Computed values

We ran RPBE//r²SCAN+rVV10 on the reaction HF(g) → HF(surface, split or whole) on MgO(100) slab with 0.7 HF per nm² adsorbed on its originally bare surface (surface unit cell of 1.41 nm²) (remark: not checked against measurements) and found that its mean energy of reaction for building up this coverage from zero is -0.66 eV. When cyclo[CH2CH2CH2CHCH] adsorbed on Ni/Si-terminated NiSi(010) (axes b < a < c) is calculated with r²SCAN+rVV10//rev-vdW-DF2 (remark: the same calculation in rev-vdW-DF2 missed its lab check on binding energies), the harmonic-oscillator adsorption free energy at 10 Pa, 200 °C is -0.92 eV, the harmonic-oscillator adsorption free energy at 10 Pa, 300 °C is -0.63 eV and the harmonic-oscillator adsorption free energy at 10 Pa, 400 °C is -0.35 eV. We ran r²SCAN+rVV10//rev-vdW-DF2 on fluorine transfer from adsorbed Al(CH3CH(CH2)CH3)F to the Al-terminated Al3Ta(110) surface leaving adsorbed Al(CH3CH(CH2)CH3) (remark: this method puts whole depositions too far uphill) and found that its reaction energy E_rxn, non-interacting separate adsorbates is 0.74 eV. We ran HSE06 (relaxed in HSE06) on N on O's site in amorphous In-Ga oxide (In:Ga = 2:1) (at an O site originally bonded to In at 2.14 Å, In at 2.16 Å, In at 2.20 Å, In at 2.38 Å, Fermi level at the conduction band minimum, against ½N2 and ½O2) (remark: a learned potential made the glass; not checked against measurements, and a related check on crystals missed; one site in one model) and found that its charged-state formation energy (q = +1) is 5.00 eV, its charged-state formation energy (q = 0) is 4.71 eV and its charged-state formation energy (q = -1) is 3.70 eV. When F-for-S substitution in a freestanding monolayer of GaS is calculated with dielectric-dependent range-separated hybrid r²SCAN, the q_max (stable charge states) is 1 e and the stable charge state, min. is -1 e. We ran transition-state theory on rev-vdW-DF2//r²SCAN+rVV10 on the reaction Si3H8(g) → SiH(SiH3)2* + H* (dissociative adsorption) at neighbouring atoms of two dimers in one row (bare Ge and bare Ge) on unpassivated, adsorbate-free Si(001) surface, 2×1 (surface cell area 2.36 nm²) (remark: r2SCAN+rVV10 missed its lab check on barriers; a state with two lone dangling bonds may have a lower, spin-polarized form) and found that its log10 of the rate coefficient in s⁻¹ for crossing the barrier out of the adsorbed state at 800 °C is 10.2 and its log10 of the rate coefficient in s⁻¹ for crossing the barrier out of the adsorbed state at 1000 °C is 10.5. When the band of the O-H stretch of hydrogen-bonded OH bonded to Si (the lower in wavenumber of 2 such; one mode per cell) at the reacting site after the step O-H* + SiPh(OMe)3 → O-SiPh(OMe)2* + MeOH on α-cristobalite SiO2(101) with 4.9 single silanols per nm² (1.6 nm² cell) is calculated with rev-vdW-DF2 (remark: not checked against measurements; the product may have lower forms), the I_IR per cell (E ⊥ surface) is 270 km/mol. When a vacancy on the O sublattice paired with a vacancy on the O sublattice (V_O–V_O) in sinoite (Si2N2O) (ground-state configuration in each charge state) is calculated with DD-r²SCAN (remark: not checked against measurements), the algebraically smallest eigenvalue of P_ij, the elastic dipole tensor, in the +2 charge state with E_F at the valence-band edge (positive if the crystal expands) is -24.7 eV, the second-largest principal value of the elastic dipole tensor P_ij at q = +2 with the Fermi level at the valence band edge (positive sign for expansion) is -1.7 eV and the largest eigenvalue of the defect force-dipole tensor at charge +2, with the Fermi level at the valence band edge (positive when the defect expands the lattice) is 2.0 eV. We ran rev-vdW-DF2 on an ordered monolayer of the carboxylic acid C9H18O2 (R-COOH → RCOO* + ½ H2, R = octyl) on pristine (111) facet of Au (4.58 × 10¹⁴ molecules/cm², 1 per cell) (remark: without the herringbone reconstruction) and found that its number of gauche defects in the tails is 0 per cell, its average number of bonds between adsorbate and surface, N_b is 2 per molecule and its average O–Au bond length (molecule–surface) is 2.24 Å. We ran scalar-relativistic CCSD(T) on an isolated pair of neutral Cl and Hg atoms (lowest electronic state found, head-on collision, by centre-of-mass energy) (remark: not checked against measurements) and found that its r_min(E = 1 eV) is 1.939 Å, its r_min(E = 3 eV) is 1.819 Å, its r_min(E = 10 eV) is 1.614 Å, its r_min(E = 30 eV) is 1.377 Å, its r_min(E = 100 eV) is 1.093 Å and its r_min(E = 300 eV) is 0.853 Å. We ran PBEsol on the band of the wag of CH2 bonded to C and Si (mixed with the rock of CH3 bonded to C; one mode per cell) at the reacting site after the step Si-H* + Si(nPr)(OMe)3 → Si-Si(nPr)(OMe)2* + MeOH on Si(100)-(2×1), with one H on each dimer atom (1.2 nm² cell) (remark: not checked against measurements; the product may have lower forms) and found that its I_IR per cell (E ⊥ surface) is 0.3 km/mol. We ran B2GP-PLYP-D3(BJ)//ωB97X-D3(BJ) on the gas-phase electron–SiH2Cl2 collision process yielding the SiHCl2⁺ fragment ion, a neutral H atom and 2 free electrons (remark: not checked against measurements) and found that its thermodynamic energy threshold E_thr at 0 K is 11.56 eV. We ran HSE06+rVV10 on r²SCAN+rVV10 geometries on isolated Y atom on free-standing monolayer 1H-MoS2 containing a tilt grain boundary of misorientation angle 21.8° made of 5- and 7-membered rings with Mo-Mo homoelemental bonds (adsorption geometry, 120-atom sheet under periodic boundary conditions) (remark: the cell has a second, opposite boundary) and found that its top filled electronic level, measured from the vacuum level on the side where the atom sits is -5.38 eV and its LUMO energy referenced to vacuum at the atom-bearing face is -4.65 eV. We ran rev-vdW-DF2 on (CH3)3CNH2/W(110) and found that its shortest N–W bond length between adsorbate and surface is 2.32 Å, its max. C-C bond length (adsorbate) is 1.53 Å and its C–N bond distance in the adsorbate is 1.51 Å. We ran PW6B95-D3(BJ)//ωB97X-D3(BJ) on the gas-phase silylation Ru(EtCp)(dmpd) + SiH4 → Ru(EtCp)(SiH3) + Hdmpd (Hdmpd: 2,4-dimethyl-1,3-pentadiene, dmpd: 2,4-dimethylpentadienyl) (remark: not checked against measurements) and found that its ΔH_r(T = 298 K) is 209.6 kJ/mol. When the model's 6 O atoms bonded to three Hf in the amorphous HfSiO4 in a stack of HfSiO4 film on the Si(001) substrate is calculated with PBEsol on HSE06 geometries (remark: atoms' shifts narrowly missed their lab check; one small model of the interface), the site-averaged O 1s XPS binding energy shift from the mean peak position inside the amorphous HfSiO4 (initial-state approximation) is -0.04 eV, the initial-state O 1s XPS shift (minimum, referenced to the average peak position inside the amorphous HfSiO4 film) is -0.34 eV and the maximum initial-state O 1s core-level shift relative to the mean line inside the amorphous HfSiO4 is 0.55 eV.